DFT results

| Compound | Space group | Method | Effective mass of electrons along the crystallographic b axis [m₀] | Electron effective mass m_e* at 9° to [101] [m₀] | Effective mass of electrons at an angle of 25° to the crystallographic a axis [m₀] |
|---|---|---|---|---|---|
| MgNaS3Sb | P21/m | r2SCAN+rVV10 | 0.28 | 0.35 | 2.1 |